First-principles data

Cs2AgCrCl6 (P-3m1) | PET-OMat-S (machine-learned potential) | elastic constant C44 1.14 GPa
Cd<sub>2</sub>MgS<sub>4</sub>Zn (Cm, no. 8) | MACE-MPA-0+D3(BJ) (machine-learned potential) | volume 23.0 Å³ per atom
AgIn (P3m1), +1.6% uniaxial strain along [0001], other dimensions held | revPBE | mean Fermi velocity 9.266 10⁵ m/s
CoNi4Si10 (R-3m) | WC | density of states within about 0.4 eV of the Fermi level 0.225 states/eV per atom